DFT results

Formula & Space group & Case & Method & Net spin moment of the cell [μB] & Largest spin moment on one atom [μB] \\
\hline
monoclinic YScTa2O8 & C2, #5 & nitrogen-for-oxygen substitution (N_{O}) (site 4 of 4), 1 out of 16 & AM05 & 1 & 0.624 \\